DFT results

DFT (LDA) gives a free-standing 2D crystal of 3R-MoSSe (3 layers) a CBM effective mass of 0.54 mₑ.
DFT-PBEsol gives Mg₂CdZnSO₃ [No. 6] a CBM effective mass of 0.22 mₑ.
PBE+D3 gives GaBAl₆N₈ [No. 216] a CBM effective mass of 0.42 mₑ.
DFT (LDA) predicts that ordered Cd₀.₂₅Hg₀.₂₅Zn₀.₅Se₀.₅S₀.₅ [No. 6] (remark: doubtful: the gap is so narrow that the bands may be inverted) has a CBM effective mass of 0.05 mₑ.
r²SCAN+rVV10 gives a sheet of H2NiO2 [P-3m1] (2 layers) a CBM effective mass of 0.70 mₑ.
DFT (LDA) predicts that MgHg2ZnTe4 [I-4] has a CBM effective mass of 0.04 mₑ.
PBE+D3 gives K4I3Cl [Im-3m] a CBM effective mass of 0.31 mₑ.
rev-vdW-DF2 predicts that NbMo₂ReS₈ [No. 6] has a CBM effective mass of 0.71 mₑ.
LAK gives ordered W₀.₅Mo₀.₅O₃ [No. 26] a CBM effective mass of 0.84 mₑ.
DFT-r2SCAN gives Ga₂AlPAs₂ [No. 119] (remark: doubtful) a CBM effective mass of 0.32 mₑ.
rev-vdW-DF2 gives Ge4SSe3 [Pmc21] a CBM effective mass of 0.23 mₑ.
mBJ predicts that Sc₂AsPO₈ [No. 119] has a CBM effective mass of 0.87 mₑ.